monoclinic Ga₂SSe₂ (space group Cm, no. 8), neutral vacancy on the S sublattice (V_S), 30-site supercell / DFT-r2SCAN / mean outward shift of the defect site's first shell of neighbours: -0.308 Å / largest shift of a host atom: 0.646 Å